Calculated properties

amorphous mixed oxide of indium, gallium and zinc in the atomic proportions 4:1:1, O atom (bonded to 2 In and 1 Ga; 3.93 Å from the defect) at interstitial H (charge -1; as H on metal; nearest metals Ga at 1.6 Å, In at 2.8 Å, In at 3.1 Å, In at 3.3 Å and Ga at 3.3 Å) by HSE06 on r2SCAN geometries (remark: such values missed their lab check; a learned potential made the glass; usually not the lowest form at this charge) → C_Q(¹⁷O) 3.82 MHz